Calculated properties

formula	case	theory	remark	¹⁹⁷Au isotropic hyperfine coupling constant [MHz]	dipolar part T of the ¹⁹⁷Au hyperfine coupling (A∥ = a_iso + 2T) [MHz]
4H-SiC	Au_i, 4H polytype, charge 0, spin 1/2, about C1 symmetry, nucleus: Au with 3 C at 1.98 to 2.41 Å and 4 Si at 2.15 to 2.58 Å, part of the defect, 2.15 Å from the atom with the most spin	r2SCAN on HSE06 geometries	transition-metal guests' couplings missed their lab check; this charge is never the stable one	1.36	1.53